DFT results

According to PBEsol ΔSCF on r2SCAN+rVV10 geometries, a Si atom (in F2Si; bonded to 2 F, and to O and Si of the surface) of reacted SiF2 (turned into F2HOSi (with OH from the slab, on Si)) on Si(100)-(2×1), with one OH and one H on each dimer, and every OH on the same side of the row (coverage 0.85 per nm²) (remark: not checked against measurements; the surface is metastable, as it has a lower form; other products may be lower) has a Si 2p3/2 CLS relative to Si coordinated to 2 F in an isolated SiF₂ molecule of -3.61 eV.
At the HSE06 ΔSCF on r2SCAN+rVV10 geometries level, a Si atom (bonded to 3 Cl and Si, and to Ge of the surface) of intact adsorbed Si2Cl6 on adsorbate-free Ge(100) with buckled Ge-Ge dimers in a p(2×2) arrangement (coverage = 0.78/nm2) (remark: not checked against measurements; at best metastable, as a reacted form is lower) shows a Si 2p3/2 binding energy shift relative to Si bonded to 3 Cl and Si in gas-phase Si₂Cl₆ of -2.77 eV.
At the PBEsol ΔSCF on r2SCAN+rVV10 geometries level, a Si atom (in C3H9Si; bonded to 3 C, and to O of the surface) of reacted SiMe3Cl (split into C3H9Si (on O) and Cl (on La)) on bare hexagonal La2O3(0001) (coverage 0.83 per nm²) (remark: not checked against measurements; other products may be lower; a little less sure, as it converged slowly) shows a Si 2p3/2 CLS (ref.: Si bonded to 3 C and 1 Cl in gas-phase TMSCl) of -1.47 eV.
At the r2SCAN ΔSCF on r2SCAN+rVV10 geometries level, a Si atom (bonded to N and 3 C) of intact adsorbed SiMe3(NMe2) on HfO₂(001) (monoclinic, fluorinated, bridging F: 7.6 nm⁻²) (coverage = 0.95/nm2) (remark: not checked against measurements; one of several forms of this termination; the surface is metastable, as it has a lower form) shows a Si 2p3/2 binding energy shift with respect to Si bound to one N and 3 C in gaseous (dimethylamino)trimethylsilane of 0.47 eV, an initial-state contribution to the Si 2p3/2 core-level shift relative to Si bonded to N and 3 C in gaseous SiMe3(NMe2) of 1.44 eV and a screening contribution to the Si 2p3/2 CLS with respect to Si bonded to N and 3 C in SiMe3(NMe2)(g) of -0.97 eV.
According to r2SCAN ΔSCF on r2SCAN+rVV10 geometries, a Si atom (bonded to 3 H and N, and to O of the surface) of intact adsorbed trisilylamine on hydroxylated anatase TiO2(001), with 4.7 terminal OH per nm² (coverage 0.78 per nm²) (remark: not checked against measurements; the real surface's full reconstruction is left out) has a Si 2p3/2 binding energy shift relative to Si bonded to 3 H and N in gas-phase SiH₃(NSi₂H₆) of -0.55 eV, an initial-state contribution to the Si 2p3/2 core-level shift relative to Si bonded to 3 H and N in gaseous SiH₃(NSi₂H₆) of 1.02 eV and a final-state effect on the silicon 2p3/2 binding-energy shift relative to silicon bonded to 3 H and N in gas-phase SiH₃(NSi₂H₆) of -1.57 eV.
At the PBEsol ΔSCF on r2SCAN+rVV10 geometries level, a Si atom (in H8NSi3; bonded to 3 H and N, and to Cu of the surface) of reacted trisilylamine (split into H8NSi3 (on Cu and O) and H (on Cu)) on Cu₂O(111) (clean surface) (coverage = 0.81/nm2) (remark: not checked against measurements; another termination may be more stable; the surface is metastable, as it has a lower form; other products may be lower) shows a Si 2p3/2 binding energy shift relative to Si bonded to 3 H and N in gas-phase SiH₃(NSi₂H₆) of -0.56 eV.
At the PBEsol ΔSCF on r2SCAN+rVV10 geometries level, a Si atom (in C4H13N2OSi; bonded to O and 2 N, and to O of the surface) of the adsorbed product of the step O-SiH(NMe2)2* + H2O2 → O-Si(NMe2)2(OH)* + H2O (earlier: SiH(NMe2)3 binds at O-H and loses NMe2 as HNMe2) on OH-terminated α-cristobalite SiO₂(101) bearing 4.9 single Si–OH groups per square nanometer (coverage = 0.61/nm2) (remark: not checked against measurements; the product may have lower forms) shows a core-level Si 2p3/2 binding-energy shift relative to Si bonded to H and 3 N in gaseous SiH(NMe2)3 of 1.52 eV.
At the r2SCAN ΔSCF on r2SCAN+rVV10 geometries level, a Si atom (bonded to 3 H, and to Ir of the surface) of intact adsorbed SiH3 on bare Ir(111) (coverage 0.98 per nm²) (remark: not checked against measurements; at best metastable, as a reacted form is lower) shows a shift in Si 2p3/2 core ionisation energy (binding energy plus adsorbate-free surface work function) relative to silicon attached to 4 H in SiH₄ gas of -2.74 eV, an initial-state Si 2p3/2 binding energy shift (vs. Si bound to 4 H in gaseous SiH₄, work function of the adsorbate-free surface added) of 0.40 eV and a final-state (FS) term of the Si 2p3/2 CLS (ref. Si bound to 4 H in SiH₄ gas, adsorbate-free surface WF added) of -3.14 eV.